{"compound": "(110) cubic SrGeF6 surface", "space_group": "No. 225", "system": "14.9-Å-thick slab", "method": "DFT-PBEsol", "E_vac − E_VBM [eV]": 7.92}